DFT results

DFT (r2SCAN) predicts that Zn in an interstitial position in 2H-AlN (q = +2) has a shortest Zn–N interatomic distance of 1.88 Å, a radial force constant of the shortest Zn–N pair of 13.3 eV/Å², a 2nd to 3rd shortest Zn–N interatomic distance of 2.21 Å, a k_stretch(Zn–N) for the 2nd–3rd closest N atoms to Zn of 0.9 eV/Å², an interatomic distance r between Zn and its 4th–5th closest N atoms of 2.22 Å and a k_stretch(Zn–N) for the 4th–5th nearest N of 0.7 eV/Å². DFT (PBEsol) gives Zn in an interstitial position in wurtzite GaN (q = +2) a distance between Zn and its 3 nearest N neighbours of 1.99 Å, a stretching force constant between zinc and each of its 3 nearest nitrogen atoms of 7.0 eV/Å², a distance between Zn and its 3 nearest Ga neighbours of 2.37 Å, a stretching force constant between zinc and each of its 3 nearest gallium atoms of 7.5 eV/Å², an interatomic distance r between Zn and its 4th–6th closest Ga atoms of 2.51 Å and a k_stretch(Zn–Ga) for the 4th–6th nearest Ga of 5.5 eV/Å². DFT (PBEsol) predicts that substitutional Zn on the B site in BN (#216) (q = -1) has a distance between Zn and its 4 nearest N neighbours of 1.81 Å and a stretching force constant between zinc and each of its 4 nearest nitrogen atoms of 19.0 eV/Å².